DFT results

With LDA, we obtain for Ba4SiGeO8 in Pm (remark: doubtful: it includes the strain energy of another functional's geometry) a mixing enthalpy with respect to P21/m Ba2SiO4 and P21/m Ba2GeO4 of 6.586 meV atom⁻¹.